Relaxed structures from a DFT study of a regular Si atom (as a self-trapping site) near the interface of HfO2/nitrided SiO2 on Si(001)

They can include metastable forms and reference structures, such as a clean host or a free molecule. Learned potentials proposed many of the starting structures, and made any amorphous part.

A periodic cell (H4Hf33N8O122Si124), relaxed in r2SCAN:
291
Lattice="10.8885 0 0 0 10.8885 0 0.129 1.8907 38.3862" pbc="T T T"
O 2.217 8.203 0.052
Si 6.516 1.188 0.306
Si 1.675 2.157 0.263
Si 9.966 4.907 0.347
Si 7.023 7.394 0.325
Si 9.144 9.7 0.323
Si 4.717 10.482 0.427
Si 3.851 4.374 0.493
Si 1.212 7.099 0.8
Si 2.811 0.479 1.518
Si 5.533 3.073 1.508
Si 0.056 3.185 1.641
Si 8.237 5.873 1.635
Si 5.484 8.605 1.652
Si 8.112 0.331 1.782
Si 10.749 8.665 1.769
Si 2.721 5.789 1.969
Si 6.858 4.454 2.926
Si 1.406 10.014 2.935
Si 4.117 1.797 2.992
Si 9.558 1.779 2.969
Si 9.463 7.237 3.128
Si 4.14 7.261 3.075
Si 1.328 4.417 3.212
Si 6.802 9.852 3.162
Si 0.052 0.438 4.348
Si 8.186 3.12 4.349
Si 5.414 0.396 4.402
Si 5.517 5.835 4.351
Si 2.716 8.619 4.363
Si 2.767 3.077 4.462
Si 10.851 5.853 4.462
Si 8.149 8.536 4.533
Si 6.818 1.756 5.722
Si 4.137 4.492 5.737
Si 1.379 7.23 5.745
Si 9.583 9.944 5.741
Si 1.381 1.728 5.803
Si 9.498 4.461 5.79
Si 6.802 7.147 5.838
Si 4.06 9.932 5.783
Si 8.18 0.389 7.079
Si 5.469 3.11 7.106
Si 10.886 3.101 7.131
Si 2.753 5.847 7.081
Si 5.415 8.539 7.134
Si 10.907 8.568 7.123
Si 2.711 0.364 7.18
Si 8.161 5.793 7.194
Si 1.384 4.488 8.442
Si 6.821 9.91 8.45
Si 9.516 1.715 8.48
Si 4.098 1.758 8.481
Si 6.792 4.427 8.537
Si 4.079 7.167 8.507
Si 9.555 7.189 8.49
Si 1.359 9.88 8.539
Si 2.72 3.129 9.82
Si 0.052 5.831 9.839
Si 8.154 8.53 9.824
Si 5.462 11.265 9.822
Si 8.166 3.05 9.863
Si 5.425 5.798 9.882
Si 2.709 8.489 9.881
Si 10.854 11.24 9.861
Si 1.338 1.765 11.147
Si 9.568 4.438 11.139
Si 6.792 1.71 11.245
Si 6.822 7.156 11.209
Si 9.506 9.845 11.224
Si 4.105 9.871 11.155
Si 4.032 4.467 11.257
Si 1.39 7.13 11.303
Si 2.697 11.25 12.42
Si 8.233 5.768 12.51
Si 5.402 3.101 12.574
Si 10.904 3.128 12.551
Si 5.426 8.497 12.556
Si 10.859 8.472 12.609
Si 8.146 11.195 12.583
Si 2.735 5.789 12.752
Si 4.014 1.68 13.831
Si 9.51 1.731 13.837
Si 1.34 9.928 13.816
Si 6.782 4.5 13.875
Si 6.816 9.8 13.945
Si 9.586 7.035 14.004
Si 1.336 4.398 14.102
Si 4.134 7.186 14.091
Si 8.267 3.231 15.124
Si 7.817 8.011 15.115
Si 5.144 10.964 15.082
Si 0.186 11.479 15.137
Si 6.105 6.357 15.175
Si 2.865 8.85 15.199
Si 2.461 2.706 15.273
Si 10.548 5.404 15.491
O 9.378 4.291 15.637
O 3.999 9.942 15.628
O 1.305 1.619 15.754
O 10.269 10.756 16.356
O 5.703 11.663 16.414
O 7.59 2.623 16.471
H 3.121 3.223 16.496
O 2.051 8.462 16.57
O 6.377 6.198 16.826
O 10.739 5.73 17.098
Si 6.851 1.449 17.287
Si 7.449 7.387 17.378
Si 9.463 10.682 17.74
O 7.944 11.211 17.662
O 4.264 7.803 17.757
O 2.171 6.253 17.919
Si 2.662 7.784 17.926
O 6.631 8.67 17.99
O 9.414 9.14 18.254
Si 0.755 5.656 18.444
O 6.023 2.071 18.516
H 10.245 8.696 18.452
O 8.076 6.673 18.74
O 10.215 11.625 18.826
O 4.142 3.993 18.921
O 1.316 4.167 18.923
Si 5.338 8.286 18.867
Si 5.59 3.367 19.342
N 2.282 8.445 19.418
N 6.819 4.424 19.623
Si 2.739 4.279 19.726
O 0.12 6.47 19.714
O 4.778 9.529 19.73
O 2.678 11.185 19.788
Si 7.027 6.065 19.877
O 5.718 7.043 19.855
Si 3.197 9.683 20.128
Si 9.683 1.146 20.282
O 8.436 2.117 20.356
O 2.745 5.598 20.634
O 2.826 2.959 20.776
O 0.159 1.895 20.962
O 5.477 2.761 20.953
O 9.82 4.379 21.214
Hf 1.849 7.427 21.236
O 9.559 10.704 21.182
Hf 7.764 3.746 21.423
N 7.672 5.942 21.486
Hf 9.804 6.489 21.541
O 10.838 8.405 21.593
Hf 1.99 11.663 21.562
Si 4.108 2.857 21.795
N 2.758 9.543 21.803
O 8.387 8.406 21.925
Si 10.64 3.18 21.973
Si 9.644 9.393 22.092
O 0.702 6.063 22.35
O 3.657 1.475 22.526
O 1.096 3.505 22.734
O 9.379 2.582 22.787
O 4.112 4.094 22.834
O 3.066 6.898 22.861
O 5.521 8.352 23
Hf 7.145 7.308 23.164
O 7.053 3.614 23.384
Hf 2.217 5.101 23.427
O 1.397 11.432 23.48
O 9.217 6.468 23.64
Hf 3.695 8.691 23.655
O 9.727 9.839 23.656
O 1.489 8.511 24.291
Hf 8.376 2.451 24.547
Hf 3.097 1.401 24.601
O 4.968 2.253 24.635
Hf 5.385 4.269 24.571
O 6.388 6.053 24.689
O 7.119 11.725 24.737
Hf 0.581 10.127 24.917
O 1.123 5.791 24.98
O 7.528 8.443 24.988
O 3.631 10.405 25.032
O 2.09 3.142 25.097
O 9.828 11.969 25.113
O 9.944 3.793 25.191
O 3.644 5.065 25.152
Hf 9.97 5.776 25.325
Hf 8.333 10.243 25.3
O 3.775 7.787 25.493
Hf 0.351 2.418 25.978
Hf 1.981 7.366 26.003
O 1.514 11.616 25.998
O 9.954 9.532 26.208
O 7.737 2.724 26.448
Hf 5.799 1.54 26.483
Hf 6.935 7.004 26.474
O 5.352 3.719 26.628
O 8.496 5.864 26.581
O 3.683 1.725 26.709
Hf 3.238 3.908 26.85
O 1.428 9.19 26.756
O 10.893 6.787 27.037
Hf 3.095 10.507 27.191
O 7.72 11.015 27.248
O 5.608 8.313 27.3
O 10.252 1.925 27.636
O 1.418 3.367 27.615
O 2.654 6.041 27.625
O 5.123 10.751 27.562
O 5.883 5.884 27.869
Hf 10.126 8.594 27.945
O 8.13 8.329 27.951
Hf 8.307 1.939 28.264
O 6.233 2.082 28.429
Hf 6.605 9.652 28.512
Hf 4.433 7.27 28.587
O 3.117 8.887 28.603
O 1.954 11.33 28.662
O 3.898 3.902 28.848
Hf 5.947 4.054 28.815
Hf 0.927 5.82 28.855
Hf 0.749 2.061 29.2
O 10.343 10.124 29.221
O 7.94 3.717 29.337
O 0.589 7.764 29.327
O 10.718 4.187 29.534
O 5.652 8.388 29.811
Hf 1.544 9.671 29.907
O 9.543 1.793 29.98
O 4.702 6.096 30.272
O 7.397 10.556 30.254
O 2.095 5.765 30.356
O 2 2.959 30.605
Hf 3.438 4.45 30.807
O 5.533 3.653 30.903
Hf 9.315 3.779 30.904
O 0.867 11.67 30.929
O 8.824 5.671 31.148
O 3.016 9.82 31.165
Hf 9.738 10.986 31.189
O 0.161 9.316 31.598
Hf 5.501 7.511 31.699
Si 6.715 10.713 31.829
N 5.561 11.999 32.037
Si 6.053 2.711 32.147
O 7.738 2.818 32.308
Hf 1.198 2.314 32.401
O 0.147 4.166 32.357
N 5.734 9.424 32.355
Si 8.475 6.452 32.525
N 10.134 1.761 32.607
O 6.897 6.54 32.65
O 0.538 6.726 32.63
O 9.115 7.958 32.561
Hf 4.016 10.509 32.631
N 8.181 11.02 32.637
Si 10.717 8.195 32.707
O 3.078 3.88 32.818
O 4.024 6.935 32.848
Si 8.598 12.518 33.285
Si 10.879 5.398 33.398
O 5.572 3.455 33.51
O 2.606 12.064 33.477
O 9.281 5.624 33.688
O 2.985 9.518 34.012
Si 4.134 3.882 34.082
O 0.353 8.759 34.121
Si 3.966 6.802 34.453
Si 1.843 8.662 34.747
O 1.046 2.519 34.843
O 0.698 5.055 34.819
O 8.273 1.888 34.87
O 4.231 5.268 34.867
O 2.463 7.177 34.931
Si 2.499 1.743 35.014
O 3.672 2.812 35.216
O 5.119 7.695 35.194
Si 0.432 3.77 35.769
O 9.736 3.677 35.996
O 1.616 9.238 36.227
Si 8.674 2.494 36.335
O 2.524 11.644 36.251
Si 5.124 8.298 36.692
O 4.249 9.666 36.677
Si 2.733 10.173 36.889
O 7.385 3.058 37.167
O 1.211 3.666 37.161
O 6.577 8.657 37.299
O 9.538 12.345 37.263
H 9.591 6.277 37.436
H 4.623 12.028 37.394
O 4.447 7.181 37.628
O 2.912 5.186 38.278
O 8.241 10.409 38.253
O 0.368 7.927 38.374
